Computed values

According to B2GP-PLYP-D3(BJ)//ωB97X-D3(BJ), the gas-phase dissociative ionization e⁻ + BHMeCl → BHMe⁺ + Cl + 2 e⁻ (remark: not checked against measurements) has a 0 K thermochemical limit for the reaction of 12.22 eV. At the scalar-relativistic LDA level, an isolated Zn⁰–Y⁰ atom pair (lowest-lying state found, measured from the free-atom dissociation limit) (remark: not checked against measurements) shows an interaction potential at an internuclear distance of 2 Å of 1.990 eV, an interaction potential at an internuclear distance of 2.2 Å of 0.565 eV, an interaction potential at an internuclear distance of 2.4 Å of -0.062 eV, an interaction potential at an internuclear distance of 2.6 Å of -0.375 eV and an interaction potential at an internuclear distance of 2.8 Å of -0.534 eV. According to PBE0-D3(BJ)/SMD//B3LYP-D4, aqueous Si–N bond cleavage in SiF3-NH2 (Si3N4 cluster model) by H2O with the assistance of H3PO4 (explicit solvation by 3 further H2O, 1 mol dm⁻³ etchant, by an associative mechanism) (remark: this method missed its lab check; no saddle was found, so a constrained structure stands in for it) has a ΔG of TS1 for Si-O bond formation at 25 °C with respect to the separate reactants of 29.7 kJ mol⁻¹. According to rev-vdW-DF2//r2SCAN+rVV10, the etch step *In + *OH + HBr(g) → *In-Br + H2O(g) (HBr turning OH into H2O, with its Br going to In; once the site has reacted with 1 HBr) on amorphous InGaZnO4 at zero adsorbate coverage (surface area of 1.16 nm² per cell) (remark: not checked against measurements; one patch of a glass that a learned potential made; other bonds change too; the reference surface relaxed to a lower form) has a reaction energy from the separated reactants to the separated products of -0.32 eV, a ΔE_rxn (separated reactants → adsorbed products, before desorption) of -1.49 eV and a ΔE_des of the gaseous product of 1.18 eV. At the CCSD(T)//ωB97X-D3(BJ) level, the gas-phase dissociative electron attachment e⁻ + SiCl2(SMe2) → SiCl2⁻ + Me2S (remark: not checked against measurements) shows a 0 K thermochemical limit for the reaction of -0.46 eV. According to B3LYP-D4/C-PCM, the third transition state in the aqueous cleavage of the Si-N bond of Si(NH2)3-NHSi(OH)3 (a cluster model of silicon nitride) by water (3 further explicit waters, in pure water, associative path; at this point: H transfer) has a length of the Si–N bond to the leaving group of 1.990 Å and an imaginary frequency magnitude of 1002 cm^-1. According to r2SCAN, I4/mmm Pt2Si(112) with one adsorbed N atom per cell (cell cross-section parallel to the surface: 137 Å²) has a mean interatomic distance of bonded Pt–N pairs linking added atoms and substrate of 2.06 Å and a mean interatomic distance of bonded Si–N pairs linking added atoms and substrate of 1.70 Å. According to ωB97X-D3(BJ), the gas-phase ligand exchange Pt(MeCp)(CH3)3 + SiH2Cl2 → Pt(MeCp)(CH3)2Cl + SiH2ClCH3 has a Δ‡S at 298 K and 1 bar (singlet PES, referenced to separated reactants) of -195.1 J/(mol K) and a ZPE(TS) − ΣZPE(isolated reactants) for the singlet path of 3.9 kJ mol⁻¹. According to transition-state theory on rev-vdW-DF2//r2SCAN+rVV10, the reaction RuCp2 → C10H9Ru* + H* (by C-H scission; RuCp2 = bis(cyclopentadienyl)ruthenium) on bare (111) face of copper (10 Pa gas pressure, 0.88 nm² cell) (remark: this method missed its lab check on sticking probabilities) has an Arrhenius activation energy for reaction from the adsorbed state (250 °C) of 0.89 eV, a log10[k(250 °C)/s⁻¹] for the adsorbed precursor state reacting of 3.7, a lg(k_rev/s⁻¹), T = 250 °C of 6.3 and a lg of the reactive collision probability at the surface at 250 °C of -7.7. At the r2SCAN+rVV10//rev-vdW-DF2 level, the reaction CHCHCHCHCHCC* → CCHCHCHCHCC* + H* on Mo(110) (remark: the same calculation in rev-vdW-DF2 missed its lab check) shows an energy barrier for the surface reaction from the adsorbed initial state of 0.53 eV. According to r2SCAN ΔSCF on r2SCAN+rVV10 geometries, a C atom (in CH3Al; bonded to 3 H and Al) of reacted AlHMe2 (split into CH4Al (on Si) and CH3 (on Si)) on pristine p(2×2)-reconstructed Si(100) with buckled dimers (θ = 0.85 nm⁻²) (remark: its lab check passed, but had no case like this; other products may be lower) has an EB(C 1s) (adsorbate-free surface E_vac = 0, calibrated to one experimental line) of 288.75 eV. According to r2SCAN+rVV10, a rearranged form of hydroxylated hexagonal La2O3(0001), with OH, after adsorbing 6.7 HF per nm² (1.20 nm² cell) (remark: a rebuilt layer, which a real surface needn't reach) has a ⟨q_Bader⟩ before modification, surface O sites taking up 1 added H of -1.37 e, a mean Bader charge of surface O bonded to 1 added H, after modification of -1.35 e, an average backbond length to La before the modification for surface O bound to 1 of the added H (intact backbonds only) of 2.520 Å and an avg. O-La back bond length, modified surface, intact bonds, surface O with 1 added H of 2.684 Å.